Computed values

Calculations on Ta incorporated on the Al sublattice (TaAl) in wurtzite aluminum nitride with DD-RSH-CAM yield a distance from the Ta atom to its nearest neighbour, N (charge +2) of 1.92 Å, a displacement of the Ta atom from the lattice site (charge +2) of 0.05 Å, a distance from the Ta atom to its nearest neighbour, N (charge +1) of 1.96 Å, a displacement of the Ta atom from the lattice site (charge +1) of 0.18 Å, a distance from the Ta atom to its nearest neighbour, N (charge 0) of 2.04 Å and a displacement of the Ta atom from the lattice site (charge 0) of 0.29 Å.